DFT results

1. trigonal Ga₂In₄P₃As₃ (space group P3m1): PET-MAD-S 1.6+D3(BJ) (machine-learned potential) stiffness matrix element C44 28.07 GPa, Poisson's ratio (Hill) 0.290, Vickers hardness H_V from an empirical formula 4.776 GPa
2. pyrite-type PtSb2 (space group Pa-3): PBEsol electronic density of states near the Fermi level (within about 0.4 eV) 0.179 states/eV per atom
3. trigonal ordered Ga₀.₅Al₀.₅Bi (space group P3m1), Si atom occupying a Ga lattice site (Si(Ga)), under +2% of biaxial strain in the (0001) plane, 25% Si: PBE+D3 electronic density of states near the Fermi level (within about 0.4 eV) 0.202 states/eV per atom
4. orthorhombic Mo₂WTa (space group Cmm2), (010) surface plane, 11.4 Å film: LDA WF 4.50 eV
5. Sr2HfZrO6 (space group P4/mmm): PET-OMat-S (machine-learned potential) V/N 14.4 Å^3/atom
6. rhombohedral ordered Ga₀.₅Al₀.₅As₀.₅Sb₀.₅ (space group R3m), neutral Ga-on-As antisite (Ga(As)), 28-atom cell: PBEsol avg. 1NN radial relaxation around the defect (+ outward, − inward) -0.024 Å, largest atomic shift in the host crystal 0.096 Å
7. anti-NiAs-type niobium mononitride, (10-10) surface plane, 5.1 Å film: PET-OMat-S (machine-learned potential) E_surf 1.63 J m-2
8. triclinic ReMnS₄ (space group P-1), freestanding sheet, 2 layers: PET-OMat-S+D3(BJ) (machine-learned potential) cleavage energy 0.48 J m-2
9. Ga2AlN3 (space group P3m1), (11-20) surface, 4.8 Å film: RPBE electron affinity 3.94 eV
10. H2FeO2 (space group P-3m1), sheet, 5 layers: HSE03 largest single-site spin moment (m_max) 3.692 μB
11. TiWSi4 (space group F222), (110) surface, 6.1 Å film: PBE average nearest-neighbour interatomic distance 2.449 Å, slab thickness between the outermost nuclei 5.588 Å, minimum interatomic distance 2.360 Å
12. N-phase sodium niobium oxide: PBEsol static dielectric constant κ 53.0; vs expt.: NaNbO3 (Pbcm): static permittivity = 209 (approximate value)
13. rhombohedral AlBSb₂ (space group R3m), Si atom occupying a B lattice site (Si(B)), 1 in 7: r2SCAN electronic density of states near the Fermi level (within about 0.4 eV) 0.159 states/eV per atom
14. Be3P2 (space group Ia-3), Mg substituting for Be, 1 in 24: r2SCAN unit-cell parameter a 10.27 Å, doped-site bond distance d_avg, averaged over the 4 nearest neighbours 2.434 Å, per-atom volume change ΔV/V_0 2.251 %
15. rhombohedral ZrHfCN (space group R3m), neutral Zr vacancy (V(Zr)), 28-atom cell, from the pure elements: PW91 (remark: doubtful: it includes the strain energy of another functional's geometry) formation energy E_f 5.01 eV
16. monoclinic W₃S₄Se₂ (space group Cm), neutral W-on-Se antisite (W(Se)) (site 2 of 2), 27-atom cell, from the pure elements: r2SCAN (remark: doubtful: it includes the strain energy of another functional's geometry) formation energy E_f 5.72 eV
17. SnSi5Ge6 (space group Pm): PBE V/N 23.2 Å^3/atom
18. monoclinic Ti₂CSi (space group P2₁/m): PBE V/N 13.0 Å^3/atom
19. ZrTi2N3 (space group I4/mmm): PET-MAD-S 1.6 (machine-learned potential) formation energy -1.93 eV per atom
20. trigonal HfTi₂CN₂ (space group P-3m1), (10-10) surface plane, 8.0 Å film: optB88-vdW calculated E_gap 0.00 eV
21. cubic InAu₂Lu (space group Fm-3m): r2SCAN electronic density of states near the Fermi level (within about 0.4 eV) 0.343 states/eV per atom
22. trigonal copper indium oxide (CuInO₂) (space group P3m1), (11-20) surface plane, 6.9 Å film: revPBE electronic density of states near the Fermi level (within about 0.2 eV) 0.675 states/eV per atom
23. tetragonal ordered HfTa₀.₅Nb₀.₅C₂ (space group P4/mmm), (110) surface plane, 6.8 Å film: PET-MAD-S 1.6 (machine-learned potential) E_surf 1.73 J m-2
24. rhombohedral calcium subnitride (Ca₂N) (space group R-3m), C atom occupying a N lattice site (C(N)), 25% C: LDA electronic density of states near the Fermi level (within about 0.4 eV) 0.391 states/eV per atom